Computed values

compound	space group	method	theoretical electronic band gap [eV]
Sn2SSe	Pmmn	PBE	0.00